{"formula": "SrMg2Bi2", "sg": "P-3m1", "xc": "LDA", "computed E_g (direct) [eV]": 0.404}